LAK predicts that GePd₂Y (No. 62) (structure relaxed with r2SCAN, axes chosen so that a > b > c) has a ρλ along the a axis at constant λ of 34.4 ×10⁻¹⁶ Ω m², a ρ₀λ product along b (constant mean free path approximation) of 22.1 ×10⁻¹⁶ Ω m², a c-axis ρ₀λ figure of merit in the constant-mean-free-path approximation of 53.9 ×10⁻¹⁶ Ω m² and a ρ0λ from the directionally averaged conductivity in the constant-mean-free-path approximation of 32.3 ×10⁻¹⁶ Ω m².
DFT-r2SCAN predicts that the C interstitial (Cᵢ) in beta-silicon nitride (charge +3, Cs symmetry, local vibrational mode: the 3rd highest of 3, in a phonon gap) (remark: its lab check passed, but had no case like this; may lie within the host's longitudinal optical band) has an ω_harm of 763 cm⁻¹ and a harmonic frequency with ¹³C substituted for ¹²C at the defect C atom of 759 cm⁻¹.
DFT-PBEsol predicts that tetragonal (P42/nmc) Hf0.5Zr0.5O2 with Gd on 6.25% of the cation sites and F on 3.12% of the anion sites (stress-free, one quasi-random Hf15Zr15Gd2O62F2 cell) (remark: not checked against measurements) has a mean optical dielectric constant of 5.25.
B2GP-PLYP-D3(BJ)//ωB97X-D3(BJ) predicts that the gas-phase dissociative ionization e⁻ + Sn(iPr)(NMe2)2 → Sn(iPr)(NMe2)⁺ + NMe2 + 2 e⁻ (remark: not checked against measurements) has a thermochemical threshold at 0 K of 8.25 eV.
DFT-r2SCAN gives cleavage fracture on (0001) planes in lanthanum oxide (No. 164) (A-type structure, cut between atomic planes 1.79 Å apart, with O outermost on both sides) a normal traction Tn at rigid opening δ = 0.15 Å of 9.16 GPa, a normal traction Tn at rigid opening δ = 0.3 Å of 12.7 GPa, a normal traction Tn at rigid opening δ = 0.45 Å of 13.4 GPa, a normal traction Tn at rigid opening δ = 0.6 Å of 12.5 GPa, a normal traction Tn at rigid opening δ = 0.8 Å of 10.6 GPa and a normal traction Tn at rigid opening δ = 1.05 Å of 7.90 GPa.
ωB97M-V//ωB97X-D3(BJ) gives the SH⁺ + Zr(SH)₃ + 2e⁻ fragmentation channel of gas-phase Zr(SH)₄ under electron impact (remark: not checked against measurements) a thermochemical threshold at 0 K of 14.16 eV.
rev-vdW-DF2//r2SCAN+rVV10 gives ZnMe2 adsorbed on hydroxylated α-Al2O3(0001), with 15.3 bridging OH per nm² (coverage 0.73 per nm², intact) (remark: not checked against measurements) a ΔE_ads (negative means binding) of -0.55 eV.
DFT-HSE06 gives substitutional Hf on the Mo site next to S vacancy in freestanding 2H-MoS₂ monolayer (remark: such sites, shapes and spins missed their lab check) a Hf Bader charge, charge state -1 of 1.92 e, a total spin moment, charge state -2 of 0.0 μ_B, a nearest-neighbor Hf–S distance in charge state -2 of 2.48 Å and a Hf Bader charge, charge state -2 of 1.90 e.